r²SCAN run on Cr₂IrB₂ (100) (Pnnm), Cr-terminated, with IrB₂ beneath finished: sphere-integrated magnetisation of the outermost chromium atoms = 3.41 Bohr magnetons
r2SCAN+rVV10 run on Tb₆FeBi₂ (101̄0) (P6̄2m), Tb-terminated, with Bi and Tb beneath (remark: 4f moments left out) finished: sphere-integrated magnetisation of the outermost iron atoms = 2.61 Bohr magnetons
r2SCAN+U run on RbCrV₂O₇ (112̄) (P2/c), terminated by a half layer of O, with a half layer of O and O beneath finished: sphere-integrated magnetisation of the outermost chromium atoms = 2.30 Bohr magnetons
r²SCAN run on MnIr₆Al₅ (001) (Cmmm), terminated by a half layer of Al, with 3 Ir beneath finished: sphere-integrated magnetisation of the outermost manganese atoms = 3.56 Bohr magnetons
r²SCAN run on UIn3 (Pm-3m), (110) surface, ending in half a plane of In over UIn finished: sphere-integrated magnetisation of the outermost uranium atoms = 2.76 Bohr magnetons
r²SCAN run on BaAg₂CuV₂O₈ (001) (P1̄), terminated by a half layer of Cu, with O, O, Ag, O, V, O and Ba beneath finished: sphere-integrated magnetisation of the outermost copper atoms = 0.48 Bohr magnetons
r2SCAN+U run on HfVO4 (C2/m), (001) surface, ending in O over O and HfV finished: sphere-integrated magnetisation of the outermost vanadium atoms = 0.74 Bohr magnetons
r²SCAN run on Ni₂FeO₄ (110) (Fd3̄m), terminated by a half layer of O, with a half layer of Ni, a half layer of O and NiFeO₂ beneath finished: sphere-integrated magnetisation of the outermost nickel atoms = 1.39 Bohr magnetons, sphere-integrated magnetisation of the outermost iron atoms = 3.33 Bohr magnetons
r2SCAN+rVV10 run on NiPS₃ (001) (C2/m), terminated by 3 S, with P beneath finished: sphere-integrated magnetisation of the outermost nickel atoms = 1.39 Bohr magnetons
r²SCAN run on BaMn3O6 (C2/m), (110) surface, ending in BaO over 2 O finished: sphere-integrated magnetisation of the outermost manganese atoms = 3.14 Bohr magnetons
r²SCAN run on Ba₂AgMoO₆ (001) (C2/m), terminated by a half layer of Ag, with O beneath finished: sphere-integrated magnetisation of the outermost silver atoms = 0.01 Bohr magnetons
r²SCAN run on YbRh2 (Fd-3m), (311) surface, ending in half a plane of Rh over Yb finished: sphere-integrated magnetisation of the outermost ytterbium atoms = 0.30 Bohr magnetons
r²SCAN run on VMo₂O₆ (100) (P4₂/mnm), terminated by 3 O, with VMo₂ beneath finished: sphere-integrated magnetisation of the outermost vanadium atoms = 1.13 Bohr magnetons
r2SCAN+U run on CsV(SO4)2 (P-3), (0001) surface, ending in half a plane of Cs over O finished: sphere-integrated magnetisation of the outermost vanadium atoms = 1.56 Bohr magnetons
r2SCAN+U+rVV10 run on Cr2XeF10 (P-1), (100) surface, ending in F over XeF finished: sphere-integrated magnetisation of the outermost chromium atoms = 1.57 Bohr magnetons
r²SCAN run on Yb₂MgS₄ (111) (Fd3̄m), terminated by a half layer of Yb, with Mg beneath finished: sphere-integrated magnetisation of the outermost ytterbium atoms = 0.44 Bohr magnetons
r²SCAN run on α-Cu₃V₂O₈ (010) (P1̄), terminated by O (out of VO₂), with VO (out of VO₂) and CuO beneath finished: sphere-integrated magnetisation of the outermost copper atoms = 0.58 Bohr magnetons
r²SCAN run on Mo₂MnB₂ (100) (P4/mbm), terminated by a half layer of Mn, with B beneath finished: sphere-integrated magnetisation of the outermost manganese atoms = 4.00 Bohr magnetons
r²SCAN run on UFeGa₅ (001) (P4/mmm), terminated by a half layer of Fe, with 2 Ga beneath finished: sphere-integrated magnetisation of the outermost iron atoms = 2.65 Bohr magnetons, sphere-integrated magnetisation of the outermost uranium atoms = 2.21 Bohr magnetons
r²SCAN run on GeV₄S₈ (001) (I4̄m2), terminated by 4 S, with 2 V beneath finished: sphere-integrated magnetisation of the outermost vanadium atoms = 1.07 Bohr magnetons
r2SCAN+U+rVV10 run on CoAuF₆ (010) (P1̄), F-terminated, with F and F beneath finished: sphere-integrated magnetisation of the outermost cobalt atoms = 2.94 Bohr magnetons
r²SCAN run on Zr4Co2In4Sn (P2/m), (001) surface, ending in half a plane of Sn over ZrIn finished: sphere-integrated magnetisation of the outermost cobalt atoms = 1.06 Bohr magnetons
r²SCAN run on Ba₂CuWO₆ (112) (I4/mmm), terminated by a half layer of O, with O beneath finished: sphere-integrated magnetisation of the outermost copper atoms = 0.62 Bohr magnetons
r2SCAN+U run on TiV2O4 (Fd-3m), (100) surface, ending in half a plane of V2O4 over Ti finished: sphere-integrated magnetisation of the outermost vanadium atoms = 1.72 Bohr magnetons
r2SCAN+rVV10 run on rock-salt MnTe (111) (Fm3̄m), terminated by a half layer of Mn, with Te beneath finished: sphere-integrated magnetisation of the outermost manganese atoms = 3.87 Bohr magnetons
r2SCAN+U run on Fe₂GeO₅ (001) (P1̄), terminated by 2 O, with Fe and O beneath finished: sphere-integrated magnetisation of the outermost iron atoms = 3.79 Bohr magnetons
r²SCAN run on EuCuAs (101̄2) (P6₃/mmc), CuAs-terminated, with 2 Eu beneath finished: sphere-integrated magnetisation of the outermost europium atoms = 6.84 Bohr magnetons
r²SCAN run on NbCo₂B (010) (P2₁/c), terminated by 2 Co, with NbB beneath finished: sphere-integrated magnetisation of the outermost cobalt atoms = 1.38 Bohr magnetons
r2SCAN+U+rVV10 run on CoMoTeO₆ (001) (P2₁2₁2), terminated by 2 O, with Mo beneath finished: sphere-integrated magnetisation of the outermost cobalt atoms = 2.61 Bohr magnetons
r²SCAN run on kagome FeSn (101̄1), terminated by a half layer of Fe, with Sn beneath finished: sphere-integrated magnetisation of the outermost iron atoms = 2.95 Bohr magnetons
r²SCAN run on Ni₈Pd (100) (I4/mmm), terminated by 3 Ni, with Ni₂Pd beneath finished: sphere-integrated magnetisation of the outermost nickel atoms = 0.96 Bohr magnetons
r²SCAN run on Ag₄MnSb₂S₆ (001) (P2₁/c), S-terminated, with Sb beneath finished: sphere-integrated magnetisation of the outermost manganese atoms = 4.38 Bohr magnetons